When IrOsSe4 (space group P2/m) is calculated with rVV10, the D(E) averaged from about 0.2 eV below to about 0.2 eV above EF is 0.997 states/eV per atom.
When NbSSe (space group R3m) is calculated with DFT-LDA, the D(E) averaged from about 0.2 eV below to about 0.2 eV above EF is 0.872 states/eV per atom and the mean magnitude of the group velocity on the Fermi surface is 2.376 10⁵ m/s.
We ran GGA-PBE on TiTaAl2 (space group P4/mmm) and found that its D(E) averaged from about 0.2 eV below to about 0.2 eV above EF is 0.652 states/eV per atom, its free-carrier plasma energy averaged over all directions is 5.078 eV, its Drude ħω_p (ab-plane component) is 5.046 eV, its intraband plasma frequency ωp (E ∥ c) is 5.142 eV, its direction-averaged resistivity scaling figure of merit (ρ0λ) is 10.17 10⁻¹⁶ Ω m² and its ρ0λ within the basal plane is 9.847 10⁻¹⁶ Ω m².
When WTi3Si3Ge (space group Pm) (+1.2% biaxial strain in the (001) plane) is calculated with r2SCAN meta-GGA, the D(E) averaged from about 0.2 eV below to about 0.2 eV above EF is 0.497 states/eV per atom, the total energy per atom referenced to zero strain is 3.008 meV/atom and the direction-averaged in-plane stress σip (positive for tension) is 2.381 GPa.
We ran PBE+D3(BJ) on Br2InP2V (space group P-6m2) (in the InVP2I2 lattice) and found that its D(E) averaged from about 0.2 eV below to about 0.2 eV above EF is 0.747 states/eV per atom.
When CdNSe3 (space group C2/m) is calculated with PBE+D3(BJ), the D(E) averaged from about 0.2 eV below to about 0.2 eV above EF is 0.281 states/eV per atom.
We ran GGA-PBE on CoInNi (space group P63/mmc) and found that its D(E) averaged from about 0.2 eV below to about 0.2 eV above EF is 1.265 states/eV per atom, its electron spin polarization in an energy window around EF is -47.80 % and its largest atomic spin magnetic moment is 0.789 μB.
We ran GGA-PBE on Fe2Ni (space group Fm-3m) and found that its D(E) averaged from about 0.2 eV below to about 0.2 eV above EF is 1.055 states/eV per atom, its electron spin polarization in an energy window around EF is -75.22 % and its largest atomic spin magnetic moment is 2.870 μB.